First-principles data

Within LDA, CoNi3Se4 (#215) is found to have a heat of formation of -0.3 eV atom⁻¹.